Computed values

Formula; Symmetry; Method; Remark; Maximum zone-center phonon frequency (no LO-TO splitting) [cm-1]
MgMn2Au3; P4/mmm, no. 123; r2SCAN; "not the ground state; without LO-TO splitting"; 241
YSn; Cmcm; r2SCAN; without LO-TO splitting; 177